DFT results

| Crystal | Space group | Case | Method | Atomic volume [Å³/atom] |
|---|---|---|---|---|
| Co2Cu3Al2 | R3m | +0.5% (0001) biaxial strain | EAM (force field) | 13 |